- Li2Zn2W2O9 (P-3c1): HSE06 ΔE_f -2.02 eV atom⁻¹
- monoclinic FeCo4Ni8 (C2/m): r2SCAN ΔE_f -0.02 eV atom⁻¹